With transition-state theory on HSE06-D3(BJ)//r2SCAN+rVV10, we obtain for the reaction SiH3Me → SiCH5* + H* (SiH3Me = methylsilane) on dried a-SiO2 substrate with strained Si exposed at the surface and free OH at 1.4 groups/nm² (10 Pa gas pressure, 1.45 nm² cell) (remark: r2SCAN+rVV10 missed its lab check on sticking probabilities; one patch of a glass that a learned potential made; the product can fall back, so it assumes a further step that takes 1 s; the slab has a lower form; with estimated vibrations) a log10 of the site-normalized net reaction rate in s⁻¹ at 150 °C, with competing channels neglected of 0.6, a log10 of the site-normalized net reaction rate in s⁻¹ at 250 °C, with competing channels neglected of 0.5, a log10 of the site-normalized net reaction rate in s⁻¹ at 350 °C, with competing channels neglected of -1.0 and a log10 of the site-normalized net reaction rate in s⁻¹ at 450 °C, with competing channels neglected of -2.6.
With HISS, we obtain for the As–vacancy pair in diamond cubic Si (total magnetization (μB): 1 for q = 0, 0 for q = -1) (remark: the spin is unsure; other motions may carry the capture; the carrier moves to other atoms on the way, and a lower barrier may exist; such barriers missed their lab check, and real ones can be far lower) a Marcus barrier for hole capture in charge state -1 of 0.49 eV.
With r²SCAN, we obtain for the complex formed by N replacing O and an O-site vacancy in bixbyite Y2O3 (ground-state configuration in each charge state) (remark: not checked against measurements) a lowest diagonal component of the elastic dipole tensor in its principal axes, for charge state +1 and a Fermi level at the valence band edge (positive if it swells the crystal) of -0.6 eV, an intermediate principal value of the force dipole tensor (elastic dipole, positive for dilation of the crystal) in the +1 charge state, E_F at the valence band top of 5.6 eV and a largest principal value of the elastic dipole tensor in charge state +1 with the Fermi level at the VBM (positive for lattice expansion) of 6.8 eV.
With r²SCAN, we obtain for the complex formed by N replacing O and an O-site vacancy in InGaZnO4 (P2/m) (no cation disorder, O site with first shell of 2 Ga + 2 Zn at mean distance 1.99 Å and O site with first shell of 2 Ga + 2 Zn at mean distance 2.03 Å, net spin moment 1 μB in charge state 0 and 0 μB in charge state -1) (remark: one charge is never the lowest (negative U); one charge would lose its carrier to a band; such energies were too low in their lab check) a vertical absorption energy for exciting an electron from the defect at charge -1 to the conduction band of 0.87 eV and a vertical emission energy for radiative capture of a hole by the defect in charge state -1 of 0.92 eV.
With r2SCAN ΔSCF on r2SCAN+rVV10 geometries, we obtain for a surface O atom (bonded to H and 2 Hf, and to Hf of the adsorbate; 0.3 Å above the adsorbate-free surface's top heavy atom) beside reacted Hf(NMe2)4 (turned into C8H25HfN4 (with H from the slab, on Hf and O)) on hydroxylated monoclinic HfO2 (001) facet with 7.6 μ-OH groups per nm² (adsorption density 0.95 nm⁻²) (remark: its lab check passed, but had no case like this; other products may be lower) an O 1s binding energy (referenced to the vacuum level of the adsorbate-free surface, calibrated to one measured line) of 536.86 eV, a binding energy offset of the oxygen 1s photoemission peak from the substrate's own peak of 1.55 eV, an initial-state contribution to the O 1s core-level shift relative to the substrate peak of 0.75 eV and a final-state contribution to the O 1s core-level shift relative to the substrate peak of 0.80 eV.
With transition-state theory on optB88-vdW//r2SCAN+rVV10, we obtain for MoCl5 adsorbed on a full inhibitor layer of C6H6 (bound by C6H6 → C6H5* + ½ H2; 2.7 per nm²), less one molecule per cell, on clean W(110) surface (10 Pa gas pressure, 1.48 nm² cell) (remark: not checked against measurements; with estimated vibrations) a lg θ_eq for molecular adsorption at 400 °C, with no reactions considered of 0.0.
With DFT-LDA, we obtain for AlN (wurtzite), Sc content 33.3% of cation sites ((0001) layer biaxially strained by -2%, one quasi-random Al32Sc16N48 structure, one polar domain) (remark: not checked against measurements) a C11 of 325 GPa, a C12 of 169 GPa, a C13 of 145 GPa, a C33 of 246 GPa and a C44 of 85 GPa.
With PBE0-D3(BJ), we obtain for the gas-phase reaction CH3F → CH2F + H a bond dissociation enthalpy at 298 K of 405.8 kJ/mol and a molar reaction entropy Δ_rS_m at 298 K and 1 bar of 122 J/(mol K).
Calculations on the gas-phase dissociation ZrCl4(thf)⁻ → ZrCl3(thf)⁻ + Cl (thf: tetrahydrofuran) with ωB97M-V//ωB97X-D3(BJ) (remark: not checked against measurements; a ground state's spin is unsure; spin-contaminated) yield a dissociation energy at 0 K of 5.29 eV.
With rev-vdW-DF2, we obtain for the reaction Ni(PF3)4(g) + SiCl4(g) + 2 H2(g) → NiSi(s) + 4 PF3(g) + 4 HCl(g) (remark: this method missed its lab check, putting depositions too far uphill) an E_elec(products) − E_elec(reactants) of 3.85 eV, a reaction Gibbs energy at 200 °C with all gaseous species at partial pressures of 1 bar of 0.56 eV, a reaction Gibbs energy at 300 °C with all gaseous species at partial pressures of 1 bar of -0.07 eV and a reaction Gibbs energy at 400 °C with all gaseous species at partial pressures of 1 bar of -0.70 eV.
With RPBE, we obtain for N solute at the Ru(0001)∥bcc-Ta(110) CSL interface (solute coverage 1 atom per 0.76 nm², 6:5 coincidence cell, 19.5° rotation, Ta strained 0.2% and -1.8%) (remark: the same calculation in r2SCAN missed its lab check; an idealized interface, with no sites tried inside the Ta; the conductor would break within itself first) a Δ(2γ_int) per solute atom in the Rice-Wang model, solute on the Ru fracture surface (negative = embrittling) of 0.53 eV.
Calculations on an O atom (bonded to 2 In, 1 Ga and 1 Zn; 3.00 Å from the defect) at interstitial H (charge -1; as H on metal; nearest metals Zn at 1.8 Å, In at 2.0 Å, In at 2.1 Å, Zn at 3.2 Å and In at 3.3 Å) in amorphous 10:1:1 indium-gallium-zinc oxide with r²SCAN (remark: not checked against measurements; a learned potential made the glass; usually not the lowest form at this charge; without the cell's charged background, about 0.2 eV higher per unit of positive charge; with the core hole its sign may differ) yield a ΔE_B(O 1s, initial state) with respect to the pristine-film O average of -0.05 eV and a change in the atom's initial-state O 1s binding energy on introducing the defect of 0.09 eV.